Simulation summary

## HBiSe2O6 in Cmc21, sheet, 2 layers
HSE12 results
remark: doubtful
electron affinity (EA): 2.32 eV

## CaWO₄ in No. 88, ruthenium on the calcium site, 25% Ru
HSE06 hybrid DFT results
a: 5.248 Å
unit cell dimension c: 11.29 Å
mean distance between the dopant and its 8 nearest neighbours: 2.436 Å
change in average atomic volume: -1.514 %

## MgSc₃Pd₂, thin film exposing the (110) face, about 12 Å thick
DFT (PBEsol) results
a: 4.741 Å
b: 10.14 Å
⟨dNN⟩: 2.777 Å
z_max − z_min of the atomic positions: 9.648 Å

## MgBeZnTe₃ in No. 156
DFT (PBEsol) results
harmonic mean of the directional hole effective masses: 0.285 m0
G_VRH: 19.96 GPa
Young's modulus (Voigt–Reuss–Hill average): 52.41 GPa
elastic stiffness coefficient c11: 75.73 GPa
elastic stiffness coefficient c12: 29.83 GPa

## AlPSiS, neutral silicon-on-aluminum antisite defect in a sheet, 48-atom cell, from the pure elements
WC results
remark: doubtful: it includes the strain energy of another functional's geometry
formation energy E_f: 2.39 eV

## Sc₆Al₂PO₁₁ in No. 1, middle pair
r2SCAN+rVV10 results
remark: doubtful: it includes the strain energy of another functional's geometry
defect pairing energy (negative when pairing is favourable): -3.192 eV

## Mg3TiCo2Rh2 in P-4m2
optB88-vdW results
theoretical band-gap energy: 0.00 eV

## Ca₃InO in No. 221
HSE06 hybrid DFT results
electronic density of states near the Fermi level (within about 0.4 eV): 0.438 states/eV per atom